Computed values

crystal  symmetry  theory  remark  result
BaLa2NiO5  Immm  HSE06  -  calculated band gap Eg 3.5 eV
Pu2MgGe2  P4/mbm  r2SCAN  -  shortest Ge–Ge distance 2.55 Å; shortest Mg–Ge distance 2.86 Å; shortest Pu–Ge distance 3.04 Å
Heusler LiAg2Sn  -  r2SCAN  -  ωp 7.26 eV; rms Fermi velocity ⟨v_F²⟩^(1/2) 12.6 ×10⁵ m/s; bulk resistivity × electron mean free path 12.1 ×10⁻¹⁶ Ω m²
Sr8Mn3N9  P21/c  r2SCAN  -  energy above the convex hull 4 meV atom⁻¹; cohesive energy Ec 4.25 eV per atom; mass density 4.54 g/cm3
LaCuTe2  P21/c  r²SCAN+rVV10  -  DOS at the Fermi level (SOC included) 0.006 per eV per atom
Fe2MnAl  Immm  r2SCAN  -  average QTAIM atomic volume of Fe 14.0 Å^3; average QTAIM atomic volume of Mn 13.6 Å^3; average QTAIM atomic volume of Al 8.9 Å^3
NaGdTe2  R-3m  r²SCAN+rVV10  -  energy above the convex hull 0.0 meV atom⁻¹; cohesive energy Ec 4.16 eV per atom; mass density 5.72 g/cm3; formation enthalpy with spin-orbit coupling -1.542 eV per atom
Mg2Pd3Ga2  C2/m  r2SCAN  -  interband ε2 at 3 eV 8.0; interband ε2 at 5 eV 6.7
Cs3La2TbS6  C2/m  r²SCAN+rVV10  4f levels left out  calculated minimum direct band gap 2.80 eV
AgCuAs2O6  C2/c  r²SCAN shifted to the HSE06 gap  -  principal refractive index at 589 nm (axis inclined 13° to c) 1.95; n (E ∥ b, λ = 589 nm) 2.03; refractive index at 589 nm in a direction 30° from the a axis 2.20
CaPb2PtO6  Cmmm  r2SCAN  -  Fermi-level DOS projected onto Ca 3d orbitals (per eV per Ca atom) 0.008; Fermi-level DOS projected onto Pb 6s orbitals (per eV per Pb atom) 0.023; Fermi-level DOS projected onto Pb 6p orbitals (per eV per Pb atom) 0.001; Fermi-level DOS projected onto Pt 5d orbitals (per eV per Pt atom) 0.80; Fermi-level DOS projected onto O 2p orbitals (per eV per O atom) 0.037
C2H12GaN2O11P3  Cc  r²SCAN+rVV10  -  energy separation between the two highest valence bands 0.00 eV